crystal; symmetry; system; theory; remark; isotropic ⁷³Ge hyperfine constant [MHz]; anisotropic ⁷³Ge hyperfine coupling constant b (A∥ = a + 2b) [MHz]
α-Ge; -; vanadium at an interstitial site, at the measured lattice, charge +1, spin 2, about Td symmetry, nucleus: Ge with 4 Ge at 2.43 to 2.45 Å, 5.01 Å from the atom with the most spin, mean of 4 alike; PBEsol on HSE06 geometries; "not a gapped ground state in this method; the isotropic part lacks core polarization"; -5.66; -0.16
rutile GeO2; P42/mnm; N on O's site next to a vacancy of O, charge 0, spin 1/2, about C2v symmetry, nucleus: Ge with 5 O at 1.83 to 1.87 Å, with the most spin; DD-PBE0 on HSE06 geometries; "this charge is never the stable one; the isotropic part lacks core polarization"; -148; -5.18
cubic Y2O3; -; Ge_Y-O_i complex, charge 0, spin 1/2, on the Y site with 6 O at a mean 2.28 Å, about C1 symmetry, nucleus: Ge with 4 O at 1.75 to 1.81 Å, part of the defect, 3.83 Å from the atom with the most spin; HSE06; "this charge is never the stable one; the isotropic part lacks core polarization"; -14.8; -1.31
zinc-blende Si0.5Ge0.5; -; P_Ge-P_Si complex, an ordered alloy, charge +1, spin 1/2, about C3v symmetry, nucleus: Ge with 4 Si at 2.40 Å, 6.19 Å from the atom with the most spin, mean of 3 alike; r2SCAN on HSE06 geometries; "rough, as it's sensitive to the k-mesh; the isotropic part lacks core polarization"; -9.78; -0.69